| Crystal | Space group | System | Method | Remark | Result | measured |
|---|---|---|---|---|---|---|
| AgAlSTe | I212121 | - | HSE06 hybrid DFT | - | electron effective mass 0.22 m_0 | - |
| Cu<sub>2</sub>B<sub>2</sub>S<sub>2</sub>TeSe | C2, No. 5 | - | DD-RSH-CAM+SOC | - | theoretical VBM–CBM gap 2.29 eV | - |
| CsCl-type IrAl | - | - | HSE06 hybrid DFT | - | theoretical VBM–CBM gap 0.00 eV | - |
| SnS | Cmcm | on the lattice of ZnS | r2SCAN meta-GGA | - | mean density of states in a window of roughly ±0.2 eV centred on E<sub>F</sub> 0.375 states/eV per atom; average electron speed at the Fermi level 5.556 10⁵ m/s | - |
| C<sub>3</sub>BrN | P2<sub>1</sub>/m, No. 11 | - | PBEsol+D3 | doubtful | harmonic average of the effective mass of holes over crystal directions 1.142 m_0 | - |
| RbIBr | Cm | on the lattice of CsIBr | HISS | doubtful | harmonic average of the effective mass of holes over crystal directions 0.363 m_0 | - |
| Ag<sub>7</sub>Cu<sub>2</sub>Sn<sub>3</sub> intermetallic | P3m1, No. 156 | - | PET-OMat-S (machine-learned potential) | - | E<sub>f</sub> 0.12 eV atom⁻¹ | - |
| Co4Au5 | I4/mmm | - | SevenNet-0 (machine-learned potential) | - | modulus of rigidity (Hill average) 25.06 GPa; aggregate Young's modulus Y (VRH) 69.96 GPa; c<sub>11</sub> 154.0 GPa; c<sub>12</sub> 120.8 GPa; c<sub>13</sub> 103.9 GPa; c<sub>33</sub> 105.3 GPa | - |
| C<sub>10</sub>H<sub>18</sub>Br<sub>2</sub>N<sub>4</sub>Te<sub>2</sub>Sn | P-1, No. 2 | - | HSE12 | - | theoretical minimum direct energy gap 4.160 eV | - |
| BaSrSnBiO6 | F-43m | - | r²SCAN-L | - | mean density of states in a window of roughly ±0.2 eV centred on E<sub>F</sub> 0.114 states/eV per atom | - |
| Pd<sub>2</sub>AuCuSn<sub>4</sub> intermetallic | P312, No. 149 | - | DFT (PBEsol) | - | mean density of states in a window of roughly ±0.4 eV centred on E<sub>F</sub> 0.377 states/eV per atom; Γ-point frequency of the computational cell's topmost phonon branch 218.2 cm-1; configurational energy (P-3m1 ordering taken as zero) 11.01 meV per atom | - |
| U<sub>2</sub>N<sub>2</sub>Te | I4/mmm, No. 139 | +5.4% shear deformation between [100] and [001] | BEEF-vdW | - | mean density of states in a window of roughly ±0.2 eV centred on E<sub>F</sub> 1.200 states/eV per atom; spin polarization near the Fermi level 99.89 %; largest local spin magnetic moment μ<sub>spin</sub> 1.951 μB | - |
| Ca<sub>8</sub>Pd intermetallic | Fm-3m, No. 225 | - | vdW-DF-cx | - | E<sub>f</sub> -0.16 eV atom⁻¹ | - |
| potassium scandium titanium oxide KScTi<sub>2</sub>O<sub>6</sub> | P4/mmm, No. 123 | under 6 GPa | r2SCAN meta-GGA | - | lattice parameter along the a axis 3.809 angstrom; lattice constant c 7.571 angstrom; crystal density 4.169 g cm⁻³; mean nearest-neighbour (NN) spacing 2.043 angstrom; Ti-site bond length averaged over the 6 nearest neighbours 1.913 angstrom | - |
| CoNi<sub>12</sub>Ag<sub>3</sub> intermetallic | P4/mmm, No. 123 | - | PET-OMat-S (machine-learned potential) | - | compression modulus 174 GPa | - |
| Hg<sub>2</sub>Zn<sub>3</sub>Se<sub>3</sub>Te<sub>2</sub> | Cm, No. 8 | - | HSE06 hybrid DFT | - | E<sub>f</sub> -0.55 eV atom⁻¹ | - |
| TiTaSnS6 | Cm | - | r²SCAN+rVV10 | - | E<sub>f</sub> -1.13 eV atom⁻¹ | - |
| Au<sub>5</sub>Al intermetallic | P4/mmm, No. 123 | biaxially strained by -0.8% in the (001) plane | HSE06 hybrid DFT | doubtful: it relaxed to a cell whose proportions differ from the given one's by over 8% | mean density of states in a window of roughly ±0.2 eV centred on E<sub>F</sub> 0.223 states/eV per atom; strain energy 0.299 meV per atom; direction-averaged in-plane stress σ<sub>ip</sub> (positive for tension) -0.314 GPa | - |
| yttrium nickel germanide Y<sub>3</sub>Ni<sub>4</sub>Ge<sub>4</sub> | Immm, No. 71 | - | DFT (PBEsol) | - | E<sub>f</sub> -0.79 eV atom⁻¹ | - |
| Pt5Cu7 | Cm | - | SevenNet-0 (machine-learned potential) | - | E<sub>f</sub> -0.09 eV atom⁻¹ | - |
| lanthanum gold oxide La<sub>3</sub>AuO<sub>6</sub> | P2/m, No. 10 | - | vdW-DF2 | doubtful | harmonic average of the effective mass of holes over crystal directions 1.915 m_0 | - |
| Ni2In-type barium difluoride | - | under 12 GPa | DFT (PBEsol) | - | strong-absorption onset (α = 10 μm⁻¹) 7.310 eV; R at 589 nm 7.847 %; refractive index at 589 nm 1.778; absorption index k at 589 nm 0.000; refractive index at 193 nm 2.040; absorption index k at 193 nm 0.000 | BaF2 (Fm-3m) at ambient pressure: refractive index 1.4 (approximate) |
| VCu<sub>3</sub> intermetallic | P6<sub>3</sub>/mmc, No. 194 | - | r2SCAN meta-GGA | - | average volume per atom 12.4 Å^3/atom | - |
| NiCdC<sub>6</sub>N<sub>6</sub> | Fm-3m, No. 225 | - | SG4 | - | compression modulus 47 GPa | - |